With vdW-DF2, we obtain for Mo1 Ru5 Ta2 W2 (P2/m) a mean density of states in a window of roughly ±0.4 eV centred on EF of 0.704 states/eV per atom.

Calculations on Ge at the Nb position in cubic perovskite BaNbO3 (Pm-3m) (12.5% Ge substitution) with DFT-PBEsol yield a mean density of states in a window of roughly ±0.4 eV centred on EF of 0.271 states/eV per atom.

Calculations on Zn at the Al position in B2 NiAl (6.25% Zn substitution) with DFT-r2SCAN yield a mean density of states in a window of roughly ±0.4 eV centred on EF of 0.442 states/eV per atom.

Calculations on a neutral Zn-on-Ag antisite (11-fold site) in MgAg5Zn (P4/mmm) (28-atom cell) with DFT-r2SCAN yield a mean density of states in a window of roughly ±0.4 eV centred on EF of 0.292 states/eV per atom.

Calculations on N4 O1 Ti8 (P-4m2) with DFT (LDA) yield a mean density of states in a window of roughly ±0.4 eV centred on EF of 0.613 states/eV per atom.

With HSEsol, we obtain for Pb2CdS2Se (I4/mmm) a mean density of states in a window of roughly ±0.4 eV centred on EF of 0.032 states/eV per atom.

With rev-vdW-DF2, we obtain for a neutral In vacancy (site 1 of 5) in Ba2AgIn7 (P-4m2) (30-atom cell) a mean density of states in a window of roughly ±0.4 eV centred on EF of 0.441 states/eV per atom.

Calculations on Mo7 Ti1 (P4/mmm) with SG4 yield a mean density of states in a window of roughly ±0.4 eV centred on EF of 0.551 states/eV per atom.

Calculations on In at the Si position (9-fold site) in Rh3 Sc1 Si7 (R-3c) (substituted fraction x = 1/28) with DFT-PBEsol yield a mean density of states in a window of roughly ±0.4 eV centred on EF of 0.138 states/eV per atom.

Calculations on Ba2 Mn1 Si3 (Fmmm) with DFT-r2SCAN yield a mean density of states in a window of roughly ±0.4 eV centred on EF of 0.452 states/eV per atom, an electron spin polarization in an energy window around EF of -27.55 % and a maximum spin magnetic moment on a single atom of 4.033 Bohr magnetons.

Calculations on Pt2Si (P-62m) with optB88-vdW yield a mean density of states in a window of roughly ±0.4 eV centred on EF of 0.224 states/eV per atom.

With r²SCAN+rVV10, we obtain for Co at the Ru position in Pd1 Ru1 Zr2 (P4/mmm) (substituted fraction x = 1/8) a mean density of states in a window of roughly ±0.4 eV centred on EF of 0.789 states/eV per atom, an electron spin polarization in an energy window around EF of 1.17 %, a net spin magnetic moment per cell of 1.418 Bohr magnetons and a maximum spin magnetic moment on a single atom of 1.677 Bohr magnetons.

Calculations on Cd substituting for Sn in HfNi6Sn (P4/mmm) (1 in 4) with AM05 (remark: doubtful: the average over energy may be far from the value at the Fermi level itself, and can even change the other way) yield a mean density of states in a window of roughly ±0.4 eV centred on EF of 0.731 states/eV per atom.

With DFT-PBEsol, we obtain for a neutral La-on-Ca antisite in CaLaZn (I4mm) (27-atom cell) a mean density of states in a window of roughly ±0.4 eV centred on EF of 1.010 states/eV per atom.

With HSEsol, we obtain for ordered HfAl2.5Ga0.5 (C222) a mean density of states in a window of roughly ±0.4 eV centred on EF of 0.258 states/eV per atom.

Calculations on Fe1 Ir1 Rh1 Sc1 (F-43m) with DFT-PBEsol yield a mean density of states in a window of roughly ±0.4 eV centred on EF of 0.850 states/eV per atom, an electron spin polarization in an energy window around EF of -57.62 % and a maximum spin magnetic moment on a single atom of 3.192 Bohr magnetons.